## I-42d AgAlSe2(110) on I-42d AgGaSe2(110), fit 2
r2SCAN+rVV10 with HSE06 band edges results
remark: not checked against measurements
valence offset (film less substrate): -0.32 eV
conduction offset (film less substrate): 0.61 eV

## CuAlO₂(112̄0) [P6₃/mmc] covered by AlGaN₂(100) [Pmc2₁] [wurtzite (11-20)]
r2SCAN+rVV10 with HSE06 band edges results
valence offset (film less substrate): -0.53 eV
conduction offset (film less substrate): 0.35 eV